## Sr<sub>2</sub>RuGaN (space group P4/mmm, #123)
DFT-r2SCAN results
density of states within about 0.4 eV of the Fermi level: 0.468 states/eV per atom